hydroxylated α-Al2O3(0001) slab with 15.3 bridging OH per nm² of surface, ordered monolayer of the aminosilane C16H21NSi (O-H* + R-SiMe2(NMe2) → O-SiMe2R* + HNMe2, R = biphenyl-4-yl), 2-molecule cell, 2.56 molecules/nm² by rev-vdW-DF2 (remark: this kind of calculation missed its lab check; such changes were mostly too negative) → change in work function after coating, taken as the vacuum-level step with band bending neglected 0.35 eV
(111) face of bare copper, ordered monolayer of the thiol C11H25NS (R-SH → RS* + ½ H2, R = 11-aminoundecyl), 2-molecule cell, 5.21 molecules/nm² by r²SCAN+rVV10 on rev-vdW-DF2 geometries (remark: this kind of calculation missed its lab check; without the metal adatoms that real thiolates bind; such changes were mostly too negative) → ΔWF upon coating -1.08 eV